Calculated properties

According to HSE06 (CP2K, on relaxed structures, arrangements: 3), P migration along the Si⁰-Si³⁺-O pathway at the Si(110)/SiO2 interface (model E, entry 50, Si-Si bond length 2.38 Å, Si-O-Si bond angle 145°) has a formation energy relative to the atom in crystalline Si of 2.10 eV and an energy change in the hop of 1.18 eV.
According to PET-MAD (a learned potential), an elementary silicon diffusion step along the O–Si⁴⁺–O linkage in model A of the Si(001)–SiO2 boundary with -5.0% applied strain (around site 18, Si–O–Si = 144° and 154°) has a formation energy relative to the atom in crystalline Si of 3.73 eV and an energy change in the hop of 0.664 eV.
At the PET-MAD (a learned potential) level, Si migration along the O–C–O pathway (C substituted for Si⁴⁺) at the Si(110)/SiO2 interface (model B, around site 1, Si–O–Si angles of 123° and 124°) shows a formation energy relative to the atom in crystalline Si of 2.09 eV and an energy change in the hop of -0.327 eV.
At the PET-MAD (a learned potential) level, the germanium atom moving along Si(III)-O-Ge, where Ge takes the place of Si(IV), at the interface between (110)-oriented silicon and SiO2 (model A, across no. 1, Si-O-Si angle of 125 degrees) under an applied strain of -0.1% shows a formation energy relative to the atom in crystalline Si of 3.79 eV and an energy change in the hop of -1.00 eV.
According to PET-MAD (a learned potential), C hopping along Si³⁺-O-Si³⁺ at a Si(110)/SiO2 interface, model A (across 22: Si-O-Si 145°) at -0.1% strain has a formation energy relative to the atom in crystalline Si of 4.13 eV and a migration barrier of 0.66 eV.
At the PET-MAD (a learned potential) level, Pb migration along O-Si⁴⁺-O at the Si(110)/SiO2 interface under -0.1% strain (model A, around site 12, Si-O-Si angles 131° and 129°) shows a formation energy relative to the atom in crystalline Si of 2.08 eV and an energy change in the hop of 1.10 eV.